DFT results

We ran DFT-PBEsol on AlB₂N₂P (P3m1) and found that its calculated band gap is 0.5 eV.
When PbSe₆Zn₅ (P3m1) is calculated with DFT (r2SCAN), the hole mass (harmonic mean over directions) is 0.447 m_e.